Computed values

crystal; case; method; remark; interfacial O–Pt contact density (O in the film, Pt in the electrode) [per nm²]; minimum distance between O in the film and Pt in the electrode [Å]; average O(film)–Pt(electrode) contact distance [Å]; interfacial Hf–Pt contact density (Hf in the film, Pt in the electrode) [per nm²]; minimum distance between Hf in the film and Pt in the electrode [Å]; average Hf(film)–Pt(electrode) contact distance [Å]
Pca2_1 Hf₀.₅Zr₀.₅O₂(111) ferroelectric capacitor with Pt(111) electrodes under short-circuit boundary conditions; 6 cation planes thick, ordered alloy, fcc Pt strained to fit the film, abrupt single-domain model, polarization counted from cubic fluorite, with Al in place of all the outermost cations and 1/2 O removed for each outermost cation at its top interface, polarized toward the top interface, at the interface that the polarization points away from; r²SCAN+rVV10; "not checked against measurements; an electrode reconstructed"; 6.6; 2.01; 2.11; 13.3; 3.06; 3.46